DFT results

In₃Al₂PSb₄ in R3m
functional: r²SCAN+SOC
E_f: -0.3 eV per atom

AlNiP in P63/mmc
functional: SevenNet-l3i5 (machine-learned potential)
E_f: -0.4 eV per atom

ordered Mg₀.₈Cd₀.₂S in I4̄m2
functional: PBEsol
E_f: -1.3 eV per atom

AlB2-type yttrium diboride
functional: r2SCAN
E_f: -0.6 eV per atom

BaBi in C2/m
functional: HSE06
remark: doubtful: it includes the strain energy of another functional's geometry
E_f: -1.0 eV per atom

C₅Si₃ in Amm2
functional: LDA
E_f: 0.8 eV per atom

Hf₃Se₄Te₂ in P3̄m1
functional: rVV10
E_f: -1.1 eV per atom

Nb₂MoPt in Fm3̄m
functional: AM05
E_f: -0.2 eV per atom

Na₂AgI₃ in Immm
functional: PBEsol
E_f: -1.0 eV per atom

MgHgGe₂As₃P in P1
functional: PBEsol
E_f: -0.1 eV per atom

InGeBi in Cm
functional: SevenNet-0 (machine-learned potential)
remark: doubtful: it relaxed to a cell whose proportions differ from the given one's by over 8%
E_f: 0.1 eV per atom

NbNi2Si2 in I4/mmm
functional: LDA
E_f: -0.7 eV per atom